{"formula": "polar orthorhombic hafnium oxide", "case": "diffusion of interstitial beryllium, charge state +2", "xc": "RPA+ on r2SCAN's orbitals", "remark": "this method missed its lab check", "migration barrier (along [0 0 1]) [eV]": 0.87}
{"formula": "diamond-cubic silicon", "case": "diffusion of interstitial tungsten, charge state 0", "xc": "RPA+ on HSE06's orbitals", "remark": "At the highest saddle the closed shell isn't the lowest electronic state; If the spin changes on the way, to 2 unpaired electrons, the barrier in r2SCAN could be as low as 2.33 eV; If the spin changes on the way, to 2 unpaired electrons, the barrier in HSE06 could be as low as 2.27 eV; If the spin changes on the way, to 4 unpaired electrons, the barrier in r2SCAN in the smaller cell could be as low as 2.49 eV", "migration barrier (in all three dimensions) [eV]": 2.66}